Computed values

Ta4Pt5Zn (space group P4/mmm) by DFT-r2SCAN -> a 2.821 angstrom, c lattice constant 19.80 angstrom
CdSiP2 (space group I-42d), Ga substituting for Cd, 25% Ga by DFT-HSE06 -> calculated largest spacing between adjacent energy levels near the Fermi level 1.212 eV, calculated gap between the highest occupied and lowest unoccupied levels 0.000 eV; vs measured: undoped CdSiP2 (chalcopyrite, I-42d): band gap = 2.2 eV (0 K)
Hf2ZrS3Se3 (space group P31m), freestanding sheet, 1-layer slab by r2SCAN+D3(BJ) -> calculated lowest direct bandgap 1.793 eV
InGaAs2 (space group I-42m), neutral gallium-site vacancy (site 2 of 2), 32-atom simulation cell by DFT-HSE06 -> calculated largest spacing between adjacent energy levels near the Fermi level 0.526 eV, calculated gap between the highest occupied and lowest unoccupied levels 0.000 eV; vs measured: Ga0.5In0.5As (alloy, F-43m): band gap = 0.72 eV (polycrystal, 300 K, direct, n = 5e16 to 2.5e18 cm-3, photoconductivity)